crystal & system & theory & remark & result \\
\hline
Zr on Si's site near the interface of orthorhombic Hf0.5Zr0.5O2(100) on amorphous SiO2 & 1.5 Å into the amorphous SiO2 from interface 1, at a site bonded to 4 O & TASK & one site in one model; one charge is only metastable; the same calculation in HSE06 missed its lab check & Fermi energy, from the orthorhombic Hf$_{0.5}$Zr$_{0.5}$O$_2$ VBM, at which charge states -1 and -2 are equally stable 5.54 eV \\
O vacancy close to the o-Hf$_{0.5}$Zr$_{0.5}$O$_2$(100)/a-Al$_2$O$_3$ heterointerface & interface 2, depth 1.9 Å into a-Al$_2$O$_3$, 3 aluminum neighbors & TASK & one site in one model; a metastable level in HSE06; not converged with the cell's size; a lower structure may be missing; the same calculation in HSE06 missed its lab check & Fermi energy, from the orthorhombic Hf$_{0.5}$Zr$_{0.5}$O$_2$ VBM, at which charge states +2 and +1 are equally stable 4.03 eV \\